Computed values

We ran rev-vdW-DF2//r2SCAN+rVV10 on HCl adsorbate on a bare α-Al2O3(1-102) slab (coverage 0.82 per nm², reacted: split into Cl (on Al) and H (on O), 1 Cl-H bond opened) (remark: not checked against measurements; other products may be lower) and found that its reactive adsorption energy from the gas (negative if exothermic) is -1.87 eV. When Ar diffusing interstitially in RuAl [#221] (at the highest-energy saddle point for 3D diffusion, Ar coordinated by 2 Al and 4 Ru) is calculated with r2SCAN (remark: rough, from a coarse k-mesh), the relaxation volume is 24.3 Å3. We ran RPBE on one Ir atom adsorbed on (2×1)-O/Mo(110) with 1/2 ML O at 3-fold hollow sites (any adsorbate–surface reaction included) (remark: the same calculation in r2SCAN+rVV10 missed its lab check; it reacts with the surface, and a lower structure may well be missing) and found that its energy required to remove the adatom from the surface to vacuum as a free atom is 4.99 eV. When 6-atom Rh cluster on a free-standing MoS2 monolayer with 1/16 of the top-layer S atoms removed (putative global minimum, unreacted with the surface) is calculated with PBEsol (remark: the same calculation in r2SCAN+rVV10 missed its lab check; rests on an intact structure that is metastable against reacting with the surface), the per-atom energy with the bulk metal as zero is 1.68 eV and the per-atom atomization energy of the supported cluster, to free atoms and the bare surface is 5.00 eV.